Computed values

We ran optB88-vdW//rev-vdW-DF2 on HCO adsorbed on a (111) rhodium surface already carrying 1.3 acetylacetonate groups per square nanometer (1.57 nm² cell, acac: acetylacetonate) (remark: the same calculation in rev-vdW-DF2 missed its lab check on clean surfaces; an adsorbed state may be short-lived; the clean surface's cell may differ in width) and found that its ΔE_ads relative to the clean surface (positive = weaker adsorption) is -0.04 eV.